{"compound": "TaAuAl", "space_group": "P4/nmm, tetragonal", "method": "r2SCAN meta-GGA", "resistivity times mean free path, ρλ (along c) [10⁻¹⁶ Ω m²]": 34.27}
{"compound": "NiIr₅", "space_group": "P6̄m2, hexagonal", "system": "keeping the NiCu₅ lattice", "method": "r2SCAN meta-GGA", "resistivity times mean free path, ρλ (along c) [10⁻¹⁶ Ω m²]": 4.226}
{"compound": "SrRuRhSi₂", "space_group": "I4̄m2, tetragonal", "method": "r2SCAN meta-GGA", "resistivity times mean free path, ρλ (along c) [10⁻¹⁶ Ω m²]": 12.19}
{"compound": "MgZr₄Ag", "space_group": "P4/mmm, tetragonal", "method": "r2SCAN meta-GGA", "resistivity times mean free path, ρλ (along c) [10⁻¹⁶ Ω m²]": 17.94}
{"compound": "Zn4RhNi", "space_group": "I4/mmm", "method": "r2SCAN+rVV10", "resistivity times mean free path, ρλ (along c) [10⁻¹⁶ Ω m²]": 17.07}
{"compound": "ZrInSe", "space_group": "P4/nmm, tetragonal", "method": "GGA-PBEsol", "resistivity times mean free path, ρλ (along c) [10⁻¹⁶ Ω m²]": 40.38}
{"compound": "MgYPt₂Al₂", "space_group": "P3̄m1, trigonal", "method": "r2SCAN meta-GGA", "resistivity times mean free path, ρλ (along c) [10⁻¹⁶ Ω m²]": 11.54}
{"compound": "SrZn₂Al₂", "space_group": "I4/mmm, tetragonal", "system": "keeping the LaZn₂Al₂ lattice", "method": "GGA-PBEsol", "resistivity times mean free path, ρλ (along c) [10⁻¹⁶ Ω m²]": 13.46}
{"compound": "BaRhGeSi₂", "space_group": "I4mm, tetragonal", "method": "r2SCAN meta-GGA", "resistivity times mean free path, ρλ (along c) [10⁻¹⁶ Ω m²]": 20.61}
{"compound": "MgHf2Zn", "space_group": "P4mm", "method": "r2SCAN meta-GGA", "remark": "doubtful: two programs disagree under PBEsol", "resistivity times mean free path, ρλ (along c) [10⁻¹⁶ Ω m²]": 15.41}
{"compound": "TiCuB", "space_group": "P-3m1", "method": "r2SCAN meta-GGA", "resistivity times mean free path, ρλ (along c) [10⁻¹⁶ Ω m²]": 57.52}
{"compound": "CaScCu₂Si₂", "space_group": "P3̄m1, trigonal", "method": "r2SCAN meta-GGA", "resistivity times mean free path, ρλ (along c) [10⁻¹⁶ Ω m²]": 20.00}
{"compound": "Ti₂CuZn", "space_group": "I4/mmm, tetragonal", "method": "GGA-PBEsol", "resistivity times mean free path, ρλ (along c) [10⁻¹⁶ Ω m²]": 10.97}
{"compound": "BaCaCu₂Ga₂", "space_group": "P3̄m1, trigonal", "method": "r2SCAN meta-GGA", "resistivity times mean free path, ρλ (along c) [10⁻¹⁶ Ω m²]": 83.25}
{"compound": "Al2B", "space_group": "R-3m", "method": "GGA-PBEsol", "resistivity times mean free path, ρλ (along c) [10⁻¹⁶ Ω m²]": 7.959}
{"compound": "SrMgAg2In2", "space_group": "P-3m1", "method": "GGA-PBEsol", "resistivity times mean free path, ρλ (along c) [10⁻¹⁶ Ω m²]": 27.38}
{"compound": "NbRuZn2", "space_group": "P4/mmm", "method": "GGA-PBEsol", "resistivity times mean free path, ρλ (along c) [10⁻¹⁶ Ω m²]": 12.03}
{"compound": "Ta2Pd3Ag", "space_group": "P4mm", "method": "r2SCAN meta-GGA", "resistivity times mean free path, ρλ (along c) [10⁻¹⁶ Ω m²]": 40.37}
{"compound": "ZrNbMo₂Ge₂", "space_group": "P4mm, tetragonal", "method": "r2SCAN meta-GGA", "resistivity times mean free path, ρλ (along c) [10⁻¹⁶ Ω m²]": 19.35}
{"compound": "Ta₃C₂", "space_group": "R3̄m, rhombohedral", "method": "GGA-PBEsol", "resistivity times mean free path, ρλ (along c) [10⁻¹⁶ Ω m²]": 9.155}
{"compound": "NbPdGe", "space_group": "P6₃mc, hexagonal", "method": "r2SCAN meta-GGA", "resistivity times mean free path, ρλ (along c) [10⁻¹⁶ Ω m²]": 12.69}
{"compound": "Ta2B", "space_group": "R3m", "method": "r2SCAN meta-GGA", "resistivity times mean free path, ρλ (along c) [10⁻¹⁶ Ω m²]": 58.52}
{"compound": "BaYZn₂Ge₂", "space_group": "P3̄m1, trigonal", "method": "r2SCAN meta-GGA", "remark": "doubtful", "resistivity times mean free path, ρλ (along c) [10⁻¹⁶ Ω m²]": 43.55}
{"compound": "CuGaZn", "space_group": "P4/nmm", "method": "r2SCAN meta-GGA", "resistivity times mean free path, ρλ (along c) [10⁻¹⁶ Ω m²]": 9.327}
{"compound": "CaAg₂Ga₃", "space_group": "P6/mmm, hexagonal", "method": "GGA-PBEsol", "resistivity times mean free path, ρλ (along c) [10⁻¹⁶ Ω m²]": 12.39}
{"compound": "CaLuRh₂", "space_group": "P4/mmm, tetragonal", "method": "GGA-PBEsol", "resistivity times mean free path, ρλ (along c) [10⁻¹⁶ Ω m²]": 14.21, "Poisson's ratio (Hill average)": 0.303, "longitudinal speed of sound in a polycrystal [km/s]": 4.091, "transverse speed of sound in a polycrystal [km/s]": 2.175, "elastic Debye temperature [K]": 272.9}
{"compound": "ZnTi5", "space_group": "P-6m2", "method": "r2SCAN meta-GGA", "remark": "doubtful", "resistivity times mean free path, ρλ (along c) [10⁻¹⁶ Ω m²]": 45.26}
{"compound": "Pt₃CuAl₂", "space_group": "P4/mmm, tetragonal", "system": "keeping the Rh₃CuAl₂ lattice", "method": "r2SCAN meta-GGA", "resistivity times mean free path, ρλ (along c) [10⁻¹⁶ Ω m²]": 9.175}
{"compound": "TaIr₂Cu", "space_group": "P4/mmm, tetragonal", "system": "keeping the TaCo₂Cu lattice", "method": "SG4", "resistivity times mean free path, ρλ (along c) [10⁻¹⁶ Ω m²]": 26.66}
{"compound": "Ti₃Mo₂", "space_group": "R3̄m, rhombohedral", "method": "r2SCAN meta-GGA", "resistivity times mean free path, ρλ (along c) [10⁻¹⁶ Ω m²]": 7.769}
{"compound": "TiCuPt", "space_group": "P6₃/mmc, hexagonal", "system": "keeping the TiIrPt lattice", "method": "r2SCAN meta-GGA", "resistivity times mean free path, ρλ (along c) [10⁻¹⁶ Ω m²]": 5.693}
{"compound": "rhombohedral Ni₃Se₂", "method": "r2SCAN meta-GGA", "resistivity times mean free path, ρλ (along c) [10⁻¹⁶ Ω m²]": 18.27}